crystal & space group & case & theory & remark & result \\
\hline
SiClOH* dissociation to OH* + SiCl* over the Ru/Si-terminated CsCl-type RuSi(110) slab & - & - & optB88-vdW//rev-vdW-DF2 & not checked against measurements & reaction energy relative to isolated adsorbed species, without coadsorbate interactions 0.71 eV \\
OH-covered 4H-SiC(0001) (one OH on each outermost Si) & - & etch step (*C)3Si(OH) + HCl(g) → (*C)2SiCl(OH) + *CH (HCl breaking the Si-C back bond), 0.98 nm² supercell & transition-state theory on RPBE//r²SCAN+rVV10 & r2SCAN+rVV10 missed its lab check on barriers; on the hexagonally stacked one of this polytype's two terraces & log10 of the reaction rate per free site in s⁻¹ from the gas phase at 1 Torr and 25 °C -71.3; log10 of the reaction rate per free site in s⁻¹ from the gas phase at 1 Torr and 250 °C -39.8; log10 of the reaction rate per free site in s⁻¹ from the gas phase at 1 Torr and 600 °C -23.0 \\
single gas-phase pair of neutral Ar atoms & - & state: lowest found, energy reference: free atoms & scalar-relativistic CCSD(T) & the same calculation in r2SCAN missed its lab check on noble gases' repulsion below 80 eV & energy relative to the separated atoms at R = 3.25 Å 0.018 eV \\
metathesis reaction MoOF$_4$ + Al(CH$_3$)$_2$Cl → MoOClF$_3$ + Al(CH$_3$)$_2$F in the gas phase & - & - & PBE0-D3(BJ)//ωB97X-D3(BJ) & not checked against measurements & enthalpy of reaction at 298 K -4.1 kJ mol⁻¹ \\
amorphous phase of In-Ga-Zn-O with 1:3:2 cation stoichiometry & - & Ga atom (bonded to 5 O; to 4 O without the defect; 3.47 Å from the defect) at an O vacancy holding one H (charge -1; as H on metal; the missing O was bonded to 2 In, 1 Ga and 1 Zn; nearest metals In at 2.0 Å, In at 2.2 Å, Ga at 2.2 Å, Zn at 2.3 Å and Ga at 3.5 Å) & HSE06 on r²SCAN geometries & such values missed their lab check; a learned potential made the glass; metals trap two of the electrons, and in HSE06 such forms are almost never as stable as charge +1 & ⁷¹Ga C_Q 4.3 MHz \\
gas-phase reaction SiMe3(OSiH3) → SiMe2(OSiH3) + Me & - & - & CCSD(T)//PBE0-D3(BJ) & - & bond dissociation enthalpy (BDE) at 298 K 391.6 kJ mol⁻¹ \\
wurtzite gallium mononitride & - & P on the N site (P$_\text{N}$) & DD-RSH-CAM & this charge state isn't settled & nearest-neighbour distance d$_{NN}$ of P (neighbour: N), charge +3 1.75 Å; P off-site displacement, q = +3 0.59 Å; nearest-neighbour distance d$_{NN}$ of P (neighbour: N), charge +2 1.85 Å; P off-site displacement, q = +2 0.50 Å; nearest-neighbour distance d$_{NN}$ of P (neighbour: Ga), charge +1 2.22 Å; P off-site displacement, q = +1 0.08 Å \\
electron-impact ion-pair formation from gas-phase P(CF$_3$)$_2$ yielding rearranged P(CF$_3$)⁺ and the CF$_3$⁻ anion & - & - & PBE0-D3(BJ)//ωB97X-D3(BJ) & not checked against measurements & 0 K thermochemical threshold energy 9.35 eV \\
the reaction Mo(CH2CHCH2)Cp(CO)2* → MoCp(CO)2* + CH2CHCH2* on Mo(110) & - & - & optB88-vdW//rev-vdW-DF2 & this method puts whole depositions too far uphill & reaction energy relative to isolated adsorbed species, without coadsorbate interactions -1.33 eV \\
fluorinated ($\bar{1}$11) surface of monoclinic HfO$_2$ with 18.3 F atoms per nm² & - & etch step *HfF4 + HCl(g) → *HfF4-Cl + H (on 1 O) (HCl splitting its H-Cl bond), starting geometry around one Hf atom: Hf-O bonds of 1.96, 1.98, 2.22 Å, Hf-F bonds of 2.01, 2.05, 2.14, 2.34 Å, in a cell of 1.31 nm² & transition-state theory on HSE06-D3(BJ)//r²SCAN+rVV10 & not checked against measurements; the surface is metastable, as it has a lower form & log10 of the reaction rate per free site (s⁻¹) from the gas at 1 Torr and 25 °C -10.4; log10 of the reaction rate per free site (s⁻¹) from the gas at 1 Torr and 250 °C -5.1; log10 of the reaction rate per free site (s⁻¹) from the gas at 1 Torr and 600 °C -2.1; log10 of the first-order rate constant in s⁻¹ for reaction of the adsorbed reactant at 25 °C -6.8; log10 of the first-order rate constant in s⁻¹ for reaction of the adsorbed reactant at 250 °C 1.3; log10 of the first-order rate constant in s⁻¹ for reaction of the adsorbed reactant at 600 °C 5.6 \\
HF/β-Ga$_2$O$_3$(010) (reconstructed, initially bare, HF coverage 2.9 nm⁻²) & - & surface unit cell of 1.37 nm² & r²SCAN+rVV10 & a rebuilt layer, which a real surface needn't reach & ΔE$_{vac}$ vs. the unmodified surface (referenced to the potential deep in the slab) -1.35 eV \\
the Σ3 (77-2)/(1 1 10)[1-10] asymmetric tilt grain boundary in bcc Nb & - & - & RPBE & not checked against measurements & W$_{sep}$ (work of separation) 3.45 J m⁻² \\
a-InGaZnO$_4$ (low density, 4.75 g/cc) & - & In atom (bonded to 5 O; 2.49 Å from the defect) at an O vacancy (charge +2; the missing O was bonded to 3 In; nearest metals In at 2.3 Å, In at 2.5 Å, In at 2.7 Å, Ga at 3.2 Å and Ga at 3.6 Å) & r²SCAN & not checked against measurements; a learned potential made the glass; without the cell's charged background, about 0.2 eV higher per unit of positive charge; with the core hole its sign may differ & ΔE$_B$(In 1s, initial state) with respect to the pristine-film In average 0.53 eV; initial-state In 1s core-level binding energy shift relative to the same atom in the defect-free structure 0.72 eV \\
ditungsten nitride & I4$_1$/amd, #141 & Si randomly substituted for W, c = 12.0/100 per lattice site, or 18% relative to W sites only, static ions, directional average & PBEsol + Kubo-Greenwood & not checked against measurements; many defects may have changed form on relaxing; not fully relaxed & residual resistivity ρ$_0$ 163 μΩ cm; residual resistivity per unit defect concentration 14 μΩ cm per % of sites \\
amorphous phase of In-Ga-Zn-O with 1:3:6 cation stoichiometry & - & O atom (bonded to 4 Zn; 3.30 Å from the defect) at an O vacancy holding one H (charge -1; as H on metal; the missing O was bonded to 1 Ga and 3 Zn; nearest metals Ga at 1.8 Å, Zn at 1.9 Å, Zn at 2.2 Å, Zn at 2.6 Å and Zn at 3.3 Å) & LAK on r²SCAN geometries & such values missed their lab check; a learned potential made the glass; metals trap two of the electrons, and in HSE06 such forms are almost never as stable as charge +1 & ¹⁷O quadrupole coupling constant (C_Q) -1.43 MHz \\
removal of one hydrogen atom from an isolated Ge(O)H$_2$ molecule to leave Ge(O)H & - & - & B2GP-PLYP-D3(BJ)//ωB97X-D3(BJ) & not checked against measurements & BDE(0 K) 2.99 eV \\